Computed values

rev-vdW-DF2 run on reaction Al(dmap)Cl* → AlCl* + dmap* on Al-terminated Ni2Al3(10-11), dmap: 1-dimethylamino-2-propoxide (remark: this method puts whole depositions too far uphill) finished: reaction energy (each species adsorbed separately) = -0.03 eV
r2SCAN+rVV10 run on Ru(0001) (clean), band of the skeletal bend at N bonded to two C and two Ru (mixed with the rock of CH3 bonded to N; symmetric Ru-N stretch of N bonded to two C and two Ru; the highest in wavenumber of 3 such; one mode per cell) at the reacting site before the step NMe2* → NMe* + CH3* (earlier: NMe2 is adsorbed alone), 1.0 nm² cell finished: share of the named motion in the band = 50 %